Formula & System & Functional & Remark & Result \\
\hline
am-Ga2O3 & O atom (bonded to 3 Ga; 2.94 Å from the defect) at interstitial H (charge -1; as a hydroxyl; nearest metals Ga at 2.4 Å, Ga at 2.5 Å, Ga at 2.7 Å, Ga at 2.9 Å and Ga at 3.2 Å) & r²SCAN & not checked against measurements; a learned potential made the glass; metals trap two of the electrons; includes a lasting rearrangement of the glass; without the cell's charged background, about 0.2 eV higher per unit of positive charge; with the core hole its sign may differ & initial-state O 1s binding-energy shift (relative to its element's mean in the defect-free film) 0.06 eV; initial-state O 1s binding-energy shift (relative to the same atom without the defect) -0.13 eV \\
amorphous InGaZnO4 (cooled at 270 K/ps) & O atom (bonded to 1 In and 2 Ga; 3.00 Å from the defect) at interstitial H (charge +1; as a hydroxyl; nearest metals Ga at 2.4 Å, Zn at 2.5 Å, Ga at 3.2 Å, Ga at 3.3 Å and In at 3.4 Å) & r²SCAN & not checked against measurements; a learned potential made the glass; without the cell's charged background, about 0.2 eV higher per unit of positive charge; with the core hole its sign may differ & initial-state O 1s binding-energy shift (relative to its element's mean in the defect-free film) 0.79 eV; initial-state O 1s binding-energy shift (relative to the same atom without the defect) 0.18 eV \\
amorphous In-Zn oxide (In:Zn = 1:5) & O atom (bonded to 2 In and 2 Zn; 3.84 Å from the defect) at an O vacancy with one H 4.0 Å away (charge -1; as H on metal; the missing O was bonded to 4 Zn; the metals nearest to the vacant site are In at 1.9 Å, Zn at 2.0 Å, Zn at 2.0 Å, Zn at 2.0 Å and In at 3.2 Å) & r²SCAN & not checked against measurements; a learned potential made the glass; it may ionize in a larger cell; metals trap two of the electrons, and in HSE06 such forms are almost never as stable as charge +1; without the cell's charged background, about 0.2 eV higher per unit of positive charge; with the core hole its sign may differ & initial-state O 1s binding-energy shift (relative to its element's mean in the defect-free film) -0.26 eV; initial-state O 1s binding-energy shift (relative to the same atom without the defect) -0.55 eV \\
amorphous phase of In-Ga-Zn-O with 1:4:1 cation stoichiometry & O atom (bonded to 1 In, 2 Ga and 1 Zn; 2.93 Å from the defect) at an O vacancy (charge 0; the missing O was bonded to 1 In, 1 Ga and 1 Zn; nearest metals Ga at 1.5 Å, In at 1.6 Å, Zn at 2.2 Å, Ga at 3.3 Å and Ga at 3.6 Å) & r²SCAN & not checked against measurements; a learned potential made the glass; with the core hole its sign may differ & initial-state O 1s binding-energy shift (relative to its element's mean in the defect-free film) 0.85 eV; initial-state O 1s binding-energy shift (relative to the same atom without the defect) 0.28 eV \\
amorphous phase of In-Ga-Zn-O with 1:1:2 cation stoichiometry & O atom (bonded to 1 In, 1 Ga and 1 Zn; 3.71 Å from the defect) at interstitial H (charge -1; as a hydroxyl; nearest metals Ga at 2.3 Å, Zn at 2.5 Å, Ga at 2.5 Å, Ga at 2.8 Å and Zn at 3.0 Å) & r²SCAN & not checked against measurements; a learned potential made the glass; metals trap two of the electrons, and in HSE06 such forms are almost never as stable as charge +1; includes a lasting rearrangement of the glass; without the cell's charged background, about 0.2 eV higher per unit of positive charge; with the core hole its sign may differ & initial-state O 1s binding-energy shift (relative to its element's mean in the defect-free film) 0.15 eV; initial-state O 1s binding-energy shift (relative to the same atom without the defect) -0.10 eV \\
non-crystalline In-Ga oxide of metal composition In:Ga = 1:2 & O atom (of a hydroxyl; neighbours Ga at 1.94 Å (which has 4 O), Ga at 2.04 Å (6 O), In at 2.46 Å (3 O); H at 0.982 Å; 0.98 Å from the defect) at interstitial H (charge -1; as a hydroxyl; nearest metals Ga at 2.5 Å, Ga at 2.6 Å, In at 2.9 Å, In at 3.1 Å and Ga at 3.3 Å) & r²SCAN & not checked against measurements; a learned potential made the glass; it may ionize in a larger cell; metals trap two of the electrons, and in HSE06 such forms are almost never as stable as charge +1; without the cell's charged background, about 0.2 eV higher per unit of positive charge; with the core hole its sign may differ & initial-state O 1s binding-energy shift (relative to its element's mean in the defect-free film) 1.25 eV; initial-state O 1s binding-energy shift (relative to the same atom without the defect) 1.34 eV \\
non-crystalline Ga-Zn oxide of metal composition Ga:Zn = 5:1 & O atom (bonded to 2 Ga and 1 Zn; 3.86 Å from the defect) at an O vacancy holding two H (charge 0; as two H on metals; the missing O was bonded to 3 Ga; nearest metals Ga at 1.8 Å, Ga at 2.1 Å, Ga at 2.2 Å, Ga at 3.1 Å and Zn at 3.4 Å) & r²SCAN & not checked against measurements; a learned potential made the glass; with the core hole its sign may differ & initial-state O 1s binding-energy shift (relative to its element's mean in the defect-free film) -0.40 eV; initial-state O 1s binding-energy shift (relative to the same atom without the defect) -0.03 eV \\
amorphous phase of In-Ga-Zn-O with 2:1:1 cation stoichiometry & O atom (bonded to 1 In, 1 Ga and 2 Zn; to 1 In, 1 Ga and 1 Zn without the defect; 2.65 Å from the defect) at an O vacancy with one H 2.2 Å away (charge -1; as H on metal; the missing O was bonded to 1 In and 2 Ga; the metals nearest to the vacant site are Ga at 1.0 Å, Ga at 1.8 Å, In at 2.7 Å, In at 3.0 Å and Zn at 3.4 Å) & r²SCAN & not checked against measurements; a learned potential made the glass; metals trap two of the electrons, and in HSE06 such forms are almost never as stable as charge +1; without the cell's charged background, about 0.2 eV higher per unit of positive charge; with the core hole its sign may differ & initial-state O 1s binding-energy shift (relative to its element's mean in the defect-free film) 0.05 eV; initial-state O 1s binding-energy shift (relative to the same atom without the defect) 0.11 eV \\
non-crystalline In-Ga oxide of metal composition In:Ga = 3:1 & O atom (bonded to 2 In and 1 Ga; 2.88 Å from the defect) at an O vacancy with one H 2.3 Å away (charge -1; as H on metal; the missing O was bonded to 3 In; the metals nearest to the vacant site are In at 1.3 Å, In at 2.0 Å, In at 2.5 Å, In at 3.7 Å and In at 3.8 Å) & r²SCAN & not checked against measurements; a learned potential made the glass; the structure isn't a minimum in HSE06; it may ionize in a larger cell; metals trap two of the electrons, and in HSE06 such forms are almost never as stable as charge +1; without the cell's charged background, about 0.2 eV higher per unit of positive charge; with the core hole its sign may differ & initial-state O 1s binding-energy shift (relative to its element's mean in the defect-free film) -0.20 eV; initial-state O 1s binding-energy shift (relative to the same atom without the defect) -0.03 eV \\
amorphous Ga-Zn oxide (Ga:Zn = 1:2) & O atom (bonded to 2 Ga and 1 Zn; 3.98 Å from the defect) at interstitial H (charge +1; as a hydroxyl; nearest metals Zn at 2.3 Å, Zn at 2.4 Å, Ga at 2.5 Å, Zn at 2.5 Å and Zn at 2.5 Å) & r²SCAN & not checked against measurements; a learned potential made the glass; without the cell's charged background, about 0.2 eV higher per unit of positive charge; with the core hole its sign may differ & initial-state O 1s binding-energy shift (relative to its element's mean in the defect-free film) 0.64 eV; initial-state O 1s binding-energy shift (relative to the same atom without the defect) 0.11 eV \\
amorphous phase of In-Ga-Zn-O with 1:1:4 cation stoichiometry & O atom (bonded to 1 In and 3 Zn; 3.43 Å from the defect) at interstitial H (charge -1; as a hydroxyl; nearest metals Zn at 2.5 Å, In at 2.6 Å, Zn at 2.9 Å, In at 2.9 Å and Zn at 3.4 Å) & r²SCAN & not checked against measurements; a learned potential made the glass; metals trap two of the electrons, and in HSE06 such forms are almost never as stable as charge +1; includes a lasting rearrangement of the glass; without the cell's charged background, about 0.2 eV higher per unit of positive charge; with the core hole its sign may differ & initial-state O 1s binding-energy shift (relative to its element's mean in the defect-free film) -0.19 eV; initial-state O 1s binding-energy shift (relative to the same atom without the defect) -0.35 eV \\
non-crystalline In-Ga oxide of metal composition In:Ga = 2:1 & O atom (bonded to 4 In; 3.34 Å from the defect) at an O vacancy (charge 0; the missing O was bonded to 4 In; nearest metals In at 1.8 Å, In at 2.1 Å, In at 2.3 Å, In at 2.7 Å and Ga at 3.7 Å) & r²SCAN & not checked against measurements; a learned potential made the glass; with the core hole its sign may differ & initial-state O 1s binding-energy shift (relative to its element's mean in the defect-free film) -0.23 eV; initial-state O 1s binding-energy shift (relative to the same atom without the defect) -0.21 eV \\
amorphous In-Ga oxide (In:Ga = 1:1) & O atom (bonded to 3 In and 1 Ga; 3.18 Å from the defect) at an O vacancy (charge +2; the missing O was bonded to 3 In and 1 Ga; nearest metals In at 2.4 Å, In at 2.5 Å, Ga at 2.7 Å, In at 2.7 Å and Ga at 3.2 Å) & r²SCAN & not checked against measurements; a learned potential made the glass; the structure isn't a minimum in HSE06; without the cell's charged background, about 0.2 eV higher per unit of positive charge; with the core hole its sign may differ & initial-state O 1s binding-energy shift (relative to its element's mean in the defect-free film) -0.10 eV; initial-state O 1s binding-energy shift (relative to the same atom without the defect) 0.14 eV \\
non-crystalline Ga-Zn oxide of metal composition Ga:Zn = 1:1 & O atom (bonded to 2 Ga and 1 Zn; 3.13 Å from the defect) at interstitial H (charge -1; as H on metal; nearest metals Zn at 1.6 Å, Zn at 1.7 Å, Ga at 2.8 Å, Ga at 3.3 Å and Zn at 3.4 Å) & r²SCAN & not checked against measurements; a learned potential made the glass; usually not the lowest form at this charge; includes a lasting rearrangement of the glass; without the cell's charged background, about 0.2 eV higher per unit of positive charge; with the core hole its sign may differ & initial-state O 1s binding-energy shift (relative to its element's mean in the defect-free film) -0.05 eV; initial-state O 1s binding-energy shift (relative to the same atom without the defect) -0.12 eV \\
amorphous In-Ga-Zn oxide (In:Ga:Zn = 5:1:3) & O atom (bonded to 2 In, 1 Ga and 1 Zn; 3.59 Å from the defect) at interstitial H (charge -1; as a hydroxyl; nearest metals Ga at 2.3 Å, Zn at 2.4 Å, In at 2.7 Å, Zn at 2.8 Å and In at 2.9 Å) & r²SCAN & not checked against measurements; a learned potential made the glass; it may ionize in a larger cell; metals trap two of the electrons, and in HSE06 such forms are almost never as stable as charge +1; includes a lasting rearrangement of the glass; without the cell's charged background, about 0.2 eV higher per unit of positive charge; with the core hole its sign may differ & initial-state O 1s binding-energy shift (relative to its element's mean in the defect-free film) -0.03 eV; initial-state O 1s binding-energy shift (relative to the same atom without the defect) -0.09 eV \\
non-crystalline In-Ga oxide of metal composition In:Ga = 1:5 & O atom (bonded to 3 Ga; 3.60 Å from the defect) at interstitial H (charge +1; as a hydroxyl; nearest metals Ga at 2.3 Å, In at 2.6 Å, Ga at 2.7 Å, In at 2.9 Å and In at 2.9 Å) & r²SCAN & not checked against measurements; a learned potential made the glass; without the cell's charged background, about 0.2 eV higher per unit of positive charge; with the core hole its sign may differ & initial-state O 1s binding-energy shift (relative to its element's mean in the defect-free film) 0.02 eV; initial-state O 1s binding-energy shift (relative to the same atom without the defect) 0.26 eV \\
non-crystalline Ga-Zn oxide of metal composition Ga:Zn = 2:1 & O atom (bonded to 2 Ga and 1 Zn; 3.85 Å from the defect) at interstitial H (charge +1; as a hydroxyl; nearest metals Ga at 2.3 Å, Zn at 2.4 Å, Ga at 2.5 Å, Ga at 2.5 Å and Zn at 2.6 Å) & r²SCAN & not checked against measurements; a learned potential made the glass; without the cell's charged background, about 0.2 eV higher per unit of positive charge; with the core hole its sign may differ & initial-state O 1s binding-energy shift (relative to its element's mean in the defect-free film) 0.01 eV; initial-state O 1s binding-energy shift (relative to the same atom without the defect) 0.17 eV \\
amorphous Ga-Zn oxide (Ga:Zn = 1:5) & O atom (bonded to 4 Zn; 2.85 Å from the defect) at interstitial H (charge -1; as a hydroxyl; nearest metals Zn at 2.4 Å, Zn at 2.6 Å, Zn at 2.7 Å, Zn at 2.7 Å and Zn at 2.7 Å) & r²SCAN & not checked against measurements; a learned potential made the glass; metals trap two of the electrons, and in HSE06 such forms are almost never as stable as charge +1; includes a lasting rearrangement of the glass; without the cell's charged background, about 0.2 eV higher per unit of positive charge; with the core hole its sign may differ & initial-state O 1s binding-energy shift (relative to its element's mean in the defect-free film) -0.30 eV; initial-state O 1s binding-energy shift (relative to the same atom without the defect) -0.35 eV \\
amorphous phase of In-Ga-Zn-O with 5:1:6 cation stoichiometry & O atom (bonded to 1 In and 3 Zn; 3.56 Å from the defect) (the higher in shift of 2 such) at interstitial H (charge -1; as a hydroxyl; nearest metals Zn at 2.3 Å, Zn at 2.6 Å, In at 2.7 Å, In at 2.9 Å and In at 2.9 Å) & r²SCAN & not checked against measurements; a learned potential made the glass; it may ionize in a larger cell; metals trap two of the electrons, and in HSE06 such forms are almost never as stable as charge +1; includes a lasting rearrangement of the glass; without the cell's charged background, about 0.2 eV higher per unit of positive charge; with the core hole its sign may differ & initial-state O 1s binding-energy shift (relative to its element's mean in the defect-free film) 0.21 eV; initial-state O 1s binding-energy shift (relative to the same atom without the defect) 0.00 eV \\
amorphous In-Ga-Zn oxide (In:Ga:Zn = 10:1:1) & O atom (bonded to 3 In; to 2 In and 1 Ga without the defect; 3.82 Å from the defect) at interstitial H (charge +1; as a hydroxyl; nearest metals In at 2.5 Å, In at 2.6 Å, In at 2.6 Å, In at 2.8 Å and In at 3.1 Å) & r²SCAN & not checked against measurements; a learned potential made the glass; includes a lasting rearrangement of the glass; without the cell's charged background, about 0.2 eV higher per unit of positive charge; with the core hole its sign may differ & initial-state O 1s binding-energy shift (relative to its element's mean in the defect-free film) -0.63 eV; initial-state O 1s binding-energy shift (relative to the same atom without the defect) -0.57 eV \\
amorphous In-Ga-Zn oxide (In:Ga:Zn = 2:3:1) & O atom (bonded to 2 Ga and 1 Zn; 2.71 Å from the defect) at an O vacancy (charge 0; the missing O was bonded to 2 Ga and 1 Zn; nearest metals Ga at 0.9 Å, Ga at 2.0 Å, Zn at 2.2 Å, Zn at 2.9 Å and Ga at 3.2 Å) & r²SCAN & not checked against measurements; a learned potential made the glass; includes a lasting rearrangement of the glass; with the core hole its sign may differ & initial-state O 1s binding-energy shift (relative to its element's mean in the defect-free film) 0.16 eV; initial-state O 1s binding-energy shift (relative to the same atom without the defect) 0.30 eV \\
amorphous phase of In-Ga-Zn-O with 1:3:6 cation stoichiometry & O atom (neighbours Zn at 2.04 Å (which has 4 O), Ga at 2.07 Å (5 O), In at 2.17 Å (5 O), In at 2.24 Å (6 O)), sample 6, generated by quenching, no defect introduced & r²SCAN & not checked against measurements; a learned potential made the glass & initial-state O 1s binding-energy shift (relative to its element's mean in the defect-free film) -0.04 eV \\
non-crystalline In-Zn oxide of metal composition In:Zn = 2:1 & O atom (bonded to 4 Zn; 3.52 Å from the defect) at an O vacancy (charge +2; the missing O was bonded to 1 In and 3 Zn; nearest metals Zn at 1.9 Å, Zn at 2.3 Å, Zn at 2.4 Å, In at 2.5 Å and In at 3.3 Å) & r²SCAN & not checked against measurements; a learned potential made the glass; without the cell's charged background, about 0.2 eV higher per unit of positive charge; with the core hole its sign may differ & initial-state O 1s binding-energy shift (relative to its element's mean in the defect-free film) 0.28 eV; initial-state O 1s binding-energy shift (relative to the same atom without the defect) 0.40 eV \\
amorphous In-Ga-Zn oxide (In:Ga:Zn = 3:1:1) & O atom (bonded to 2 In and 1 Ga; 2.68 Å from the defect) at interstitial H (charge -1; as H on metal; nearest metals Zn at 1.6 Å, In at 2.0 Å, In at 2.7 Å, Ga at 3.1 Å and In at 3.4 Å) & r²SCAN & not checked against measurements; a learned potential made the glass; usually not the lowest form at this charge; without the cell's charged background, about 0.2 eV higher per unit of positive charge; with the core hole its sign may differ & initial-state O 1s binding-energy shift (relative to its element's mean in the defect-free film) -0.53 eV; initial-state O 1s binding-energy shift (relative to the same atom without the defect) -0.20 eV \\